First-principles data

According to SevenNet-l3i5 (machine-learned potential), AsFeP [P2/m, monoclinic] has an enthalpy of formation of -0.40 eV/atom. At the PBEsol+D3(BJ) level, Be3HgS4 [P-43m, cubic] shows an enthalpy of formation of -0.86 eV/atom. According to DFT (PBEsol), CuPdSn6 [R-3, rhombohedral] has an enthalpy of formation of -0.10 eV/atom. According to optB88-vdW, AgIn2KO2 [Cm, monoclinic] (remark: doubtful: it relaxed to a cell whose proportions differ from the given one's by over 8%) has an enthalpy of formation of -1.02 eV/atom. At the DFT (r2SCAN) level, Mn3NiSi4Y2 [P-4m2, tetragonal] (remark: doubtful) shows an enthalpy of formation of -0.69 eV/atom. At the r2SCAN+rVV10 level, BaCaO2 [P4/mmm, tetragonal] shows an enthalpy of formation of -2.85 eV/atom. At the DFT (PBEsol) level, NaIn3P2Te2 [P-4m2] shows an enthalpy of formation of -0.34 eV/atom. According to PET-OMAD-S (machine-learned potential), Ag2GeHgSe2Te2 [Ama2, orthorhombic] has an enthalpy of formation of -0.03 eV/atom. According to DFT (PBEsol), F6RhSn [R-3, rhombohedral] has an enthalpy of formation of -1.90 eV/atom. According to vdW-DF3-opt2, C10Cl8 (octachloronaphthalene) [P2_1/c, monoclinic] has an enthalpy of formation of -0.06 eV/atom. At the hybrid DFT (HSE06) level, Ti2W3 [R-3m, rhombohedral] (remark: doubtful: it includes the strain energy of another functional's geometry) shows an enthalpy of formation of -0.01 eV/atom. According to DFT (PBEsol), Co3Mn [P6_3/mmc, hexagonal] (remark: doubtful) has an enthalpy of formation of 0.01 eV/atom. At the rev-vdW-DF2 level, AsB2N [P3m1, trigonal] shows an enthalpy of formation of 0.30 eV/atom. According to hybrid DFT (HSE06), B3GaN3P [Amm2, orthorhombic] (remark: doubtful: it includes the strain energy of another functional's geometry) has an enthalpy of formation of -0.37 eV/atom. According to hybrid DFT (HSE06), Rh2S6Sr [P-31m, trigonal] has an enthalpy of formation of -0.59 eV/atom. At the PET-OMAD-S (machine-learned potential) level, MgPbSSe [P2/m, monoclinic] shows an enthalpy of formation of -0.82 eV/atom.